First-principles data

DFT (LDA) predicts that Fe<sub>8</sub>CoRhPt<sub>2</sub> in C2/m (remark: doubtful: it includes the strain energy of another functional's geometry) has a Fe<sub>4</sub>RhPt–Fe<sub>4</sub>CoPt mixing energy (Cmmm endmembers as reference) of -4.257 meV per atom.